## gas-phase insertion reaction of SiCl₂ with GeH₄ giving GeH₃SiHCl₂
transition-state theory with Eckart tunneling on ωB97M-V//ωB97X-D3(BJ) results
remark: this method missed its lab check on rates; may be far slower at low pressure
log10 k_HPL at 100 °C (k in cm³/molecule/s): -26.2
log10 k_HPL at 200 °C (k in cm³/molecule/s): -23.4
log10 k_HPL at 300 °C (k in cm³/molecule/s): -21.5
log10 k_HPL at 400 °C (k in cm³/molecule/s): -20.2

## vitreous Si₄O₅N₂, one Ar atom, at the migration bottleneck of one glass model, inside a ring with 7 Si, 3 N and 4 O members, centred 2.16 Å from the nearest atom before gas insertion, tightest contact 2.50 Å from guest Ar to host O
r²SCAN+rVV10 results
remark: a learned potential made the glass
hop distance over the barrier: 7.7 Å
largest net host-atom displacement for the hop across the barrier: 0.2 Å
single-hop migration barrier from the shallower site (coarser settings): 2.08 eV
single-jump E_a from the more stable side (coarser settings): 2.45 eV

## beta-silicon nitride (space group P6₃/m, #176), Hᵢ-P_Si complex, C1-symmetric defect with net charge -2
RPBE at r²SCAN's lattice results
bond length r(H–N) in the defect centre: 1.030 Å
H...N separation between the hydrogen of the defect and the closest acceptor it points towards: 1.973 Å

## the reaction cyclo[C(CHC)CH(O)CHCCCH]* → cyclo[C(CH)CH(O)CHCCCH]* + C* on Ru(10-11)
harmonic transition-state theory on optB88-vdW//rev-vdW-DF2 results
remark: the same calculation in rev-vdW-DF2 missed its lab check on barriers
log₁₀ of the forward rate constant k_f (s⁻¹) at 200 °C: 0.5
log₁₀ of the forward rate constant k_f (s⁻¹) at 300 °C: 2.7
log₁₀ of the forward rate constant k_f (s⁻¹) at 400 °C: 4.2
log10 of the reverse rate constant in s⁻¹ at 300 °C, per site at unit coverages: 0.0

## WCl3 adsorbed on W(110)
detailed balance with unit sticking on optB88-vdW//rev-vdW-DF2 results
remark: the same calculation in rev-vdW-DF2 missed its lab check on binding energies; some starts fell apart, so it may be short-lived
log10 of the desorption rate constant in s⁻¹ at 200 °C: -41.0
log10 of the desorption rate constant in s⁻¹ at 300 °C: -30.7
log10 of the desorption rate constant in s⁻¹ at 400 °C: -23.5

## gas-phase reaction SiHMe(OEt)2 + NH3 → SiH(NH2)(OEt)2 + CH4
ωB97M(2)//PBE0-D3(BJ) results
remark: not checked against measurements; the barrier from the reactants' complex may be much higher
one-step barrier height in enthalpy at 298 K with respect to the free reactants: 201.1 kJ/mol

## amorphous InGaZnO4 (cooled at 3 K/ps), Ga atom (bonded to 4 O; 3.08 Å from the defect) at interstitial H (charge -1; as H on metal; nearest metals Ga at 1.6 Å, Zn at 2.0 Å, Zn at 2.4 Å, Ga at 3.1 Å and Zn at 3.1 Å)
LAK on r²SCAN geometries results
remark: such values missed their lab check; a learned potential made the glass; usually not the lowest form at this charge
C_Q(⁷¹Ga): 18.6 MHz

## amorphous In-Ga oxide (In:Ga = 1:1), Ga atom (neighbours O at 1.82, 1.86, 1.92 and 1.93 Å; nearest metal Ga at 2.93 Å; 1.76 Å from the defect) at an O vacancy (charge +1; the missing O was bonded to 3 Ga; nearest metals Ga at 1.8 Å, Ga at 2.0 Å, Ga at 2.5 Å, In at 3.4 Å and Ga at 3.9 Å)
DFT (r2SCAN) results
remark: not checked against measurements; a learned potential made the glass; it may ionize in a larger cell; this method's Ga and In couplings were 30 to 70% too small in two measured radicals; the isotropic part lacks core polarization; this form is never the stable one in HSE06
⁶⁹Ga isotropic HFC constant: 89.0 MHz
smallest-magnitude principal value of the ⁶⁹Ga hyperfine tensor: 83.0 MHz
intermediate-magnitude ⁶⁹Ga A-tensor principal component: 84.0 MHz
⁶⁹Ga hyperfine coupling A_zz (largest-magnitude principal value): 101 MHz

## bare (1̄11)-oriented monoclinic HfO₂ surface, ordered monolayer of the phosphonic acid C11H25O4P (R-PO(OH)2 → RPO3H* + H*, R = 11-hydroxyundecyl, H* on a surface anion)
BEEF-vdW on rev-vdW-DF2 geometries results
remark: this kind of calculation missed its lab check; at one density or more, a proton has passed between the heads, so the equation gives their average form; at one density or more, protons moved, so the layer isn't quite the equation's product
more stable of the coverages 2.29 and 4.58 by energy per molecule: 2.29 molecules/nm²

## reaction Ta(N(CH3)2)4(NH)* → Ta(N(CH3)2)4N* + H* on N-terminated ε-TaN(10-11)
r²SCAN+rVV10//rev-vdW-DF2 results
remark: the same calculation in rev-vdW-DF2 missed its lab check
activation barrier relative to the adsorbed reactant: 0.74 eV

## reaction Rh(CH2CHCH2)3(g) → Rh(s) + 21/4 C(s) + 15/4 CH4(g)
rev-vdW-DF2 results
remark: this method missed its lab check, putting depositions too far uphill
ZPE-uncorrected reaction energy (electronic energies only): -5.27 eV
reaction free energy at 200 °C with each gas at 1 bar: -6.95 eV
reaction free energy at 300 °C with each gas at 1 bar: -7.27 eV
reaction free energy at 400 °C with each gas at 1 bar: -7.58 eV

## Ta (space group Im-3m), Cu on Ta's site at the 1/2⟨111⟩ edge dislocation, Burgers vector 1/2⟨111⟩, line along ⟨112⟩, glide plane (110), one defect per 8.0 Å of line
DFT-PBEsol results
remark: the same calculation in r2SCAN missed its lab check
defect–dislocation interaction energy, with attraction counted as positive: 0.75 eV